Calculated properties

H/Si(111) at a coverage of one H on every top-layer Si atom, etch step (*Si)2Si(OH)2 + H2O(g) → (*Si)Si(OH)3 + *SiH (H2O breaking the Si-Si back bond; once the site has reacted with 1 H2O), periodic slab with a lateral area of 1.15 nm² | HSE06-D3(BJ)//r2SCAN+rVV10 with a ωB97M-V cluster correction (remark: not checked against measurements) | binding energy of the reactant to the surface (negative if bound): -0.43 eV | energy change on forming the product from the separated reactants: -0.80 eV
silanol-terminated alpha-cristobalite SiO2 (101) surface, 4.9 OH nm⁻², all single silanols, etch step (*NH)(*O)2SiF + CH3F(g) → (*O)2SiF2···*NH(CH3) (CH3F adding across the Si-N back bond; NH in place of one of the site's O neighbours), lateral cell area of 1.63 nm² | rev-vdW-DF2//r2SCAN+rVV10 (remark: not checked against measurements) | initial-state adsorption energy E_ads (negative values indicate binding): -0.30 eV | energy of the product relative to the separated reactants: -0.38 eV